First-principles data

Fe3In2Si4 in Cmcm, no. 63 by DFT-HSE06 → electronic DOS in a window of about ±0.4 eV centered on the Fermi energy 0.163 states/eV per atom
NaBaCdSb in P4/nmm, no. 129 by DFT-PBEsol → electronic DOS in a window of about ±0.4 eV centered on the Fermi energy 0.438 states/eV per atom, ΔE relative to the F-43m configuration 116.3 meV per atom
ZrW2MoSe3S5 in Pm, no. 6, +1% uniaxial strain along [100] by r2SCAN+D3(BJ) → electronic DOS in a window of about ±0.4 eV centered on the Fermi energy 0.250 states/eV per atom, E_strain 1.034 meV per atom, uniaxial tensile stress (negative in compression) 1.764 GPa
Sc3TiPd12 in P-3m1, no. 164 by DFT-HSE06 → electronic DOS in a window of about ±0.4 eV centered on the Fermi energy 0.391 states/eV per atom
milotaite (PdSbSe) by DFT-PBEsol → electronic DOS in a window of about ±0.4 eV centered on the Fermi energy 0.407 states/eV per atom
HgMn6Te7 in I-4m2, no. 119 by DFT-PBEsol → electronic DOS in a window of about ±0.4 eV centered on the Fermi energy 0.613 states/eV per atom, electron spin polarization in an energy window around EF -63.15 %, largest on-site spin moment 4.252 μB
Ni10Au2In3Bi in Pmmm, no. 47 by DFT-r2SCAN → electronic DOS in a window of about ±0.4 eV centered on the Fermi energy 0.784 states/eV per atom
TaTiW2Mo2 in I4/mmm, no. 139 by rMS-RPBEl → electronic DOS in a window of about ±0.4 eV centered on the Fermi energy 0.791 states/eV per atom
Rh4Pt6Ni2CuAu3 in P1, no. 1 by HISS → electronic DOS in a window of about ±0.4 eV centered on the Fermi energy 0.355 states/eV per atom, electron spin polarization in an energy window around EF -39.60 %, largest on-site spin moment 1.392 μB
Pt5Ni in P4/mmm, no. 123, spins alternating (100) planes by DFT-r2SCAN → electronic DOS in a window of about ±0.4 eV centered on the Fermi energy 1.272 states/eV per atom, largest on-site spin moment 1.012 μB
NbCo2 in P63/mmc, no. 194, -1.5% biaxial strain in the (10-10) plane by DFT-HSE06 → electronic DOS in a window of about ±0.4 eV centered on the Fermi energy 0.481 states/eV per atom, electron spin polarization in an energy window around EF 1.93 %, largest on-site spin moment 2.188 μB
Y2NiPdAs2 in Pmc21, no. 26, +0.8% uniaxial strain along [010] by DFT-HSE06 → electronic DOS in a window of about ±0.4 eV centered on the Fermi energy 0.245 states/eV per atom
Rh3Ni3Ru2Al8 in P4/mmm, no. 123, P4/mmm order with 67% unlike pairs by HSE03+SOC → electronic DOS in a window of about ±0.4 eV centered on the Fermi energy 0.294 states/eV per atom
Y6AlN7 in I4/mmm, no. 139, on the lattice of Sc6AlN7 by DFT-r2SCAN → electronic DOS in a window of about ±0.4 eV centered on the Fermi energy 0.089 states/eV per atom
Cr4ZrSe8 in P-3m1, no. 164, spins alternating (10-10) planes by DFT-r2SCAN → electronic DOS in a window of about ±0.4 eV centered on the Fermi energy 0.215 states/eV per atom, largest on-site spin moment 2.707 μB
AgFe2GaTe4 in P1, no. 1 by DFT-PBEsol (remark: not the ground state) → electronic DOS in a window of about ±0.4 eV centered on the Fermi energy 0.958 states/eV per atom, electron spin polarization in an energy window around EF -55.85 %, largest on-site spin moment 2.910 μB, ΔE relative to the I-42m configuration 3.864 meV per atom